DFT results

Q: What does r²SCAN+rVV10 give for an unsupported (011) nanosheet comprising 8 cationic layers of orthorhombic Pca21-HfO2 (polar axis along c, 2 O per surface replaced by 2 F each, per 37 Å² cell) (remark: not checked against measurements)?
A: The average Bader charge on the cations of cation plane 7, counting from the surface with positive polarization charge is 2.68 e and the average Bader charge on the cations of cation plane 8, counting from the surface with positive polarization charge is 2.70 e.

Q: What does r²SCAN+rVV10 give for a free-standing TiO2(001) thin film (rutile, P42/mnm, 10 cation layers) (under -2% biaxial strain, clean surfaces) (remark: not checked against measurements)?
A: The average net cation charge from Bader analysis in cation layer 7, counted from the termination with the higher vacuum level is 2.35 e, the average net cation charge from Bader analysis in cation layer 8, counted from the termination with the higher vacuum level is 2.33 e, the average net cation charge from Bader analysis in cation layer 9, counted from the termination with the higher vacuum level is 2.32 e and the average net cation charge from Bader analysis in cation layer 10, counted from the termination with the higher vacuum level is 2.22 e.

Q: What does r²SCAN+rVV10 give for an unsupported (101) nanosheet comprising 8 cationic layers of orthorhombic Pca21-Hf0.5Zr0.5O2 (polar c axis, layer-by-layer Hf/Zr ordering, coverage of 3 H2O on each face with 1 H⁺ relocated from the positive to the negative face, both per 37 Å²) (remark: not checked against measurements)?
A: The average Bader charge on the cations of cation plane 7, counting from the surface with positive polarization charge is 2.68 e and the average Bader charge on the cations of cation plane 8, counting from the surface with positive polarization charge is 2.66 e.

Task: estimate the r²SCAN+rVV10 result for a free-standing (011) film of 8 cation layers cut from polar orthorhombic (Pca21) ZrO2 (polar axis c, 1×2 cell, with 1 × (O²⁻ added on the positive face and O²⁻ taken off on the negative face) per 76 Å² cell) (remark: not checked against measurements).
Answer: average Bader charge on the cations of cation plane 7, counting from the surface with positive polarization charge 2.67 e and average Bader charge on the cations of cation plane 8, counting from the surface with positive polarization charge 2.60 e